Q: What does GGA-PBEsol give for a MoWSi4(100) slab [C2/m] (film thickness 7.8 Å)?
A: The average DOS within approximately ±0.2 eV of the Fermi level is 0.525 states/eV per atom.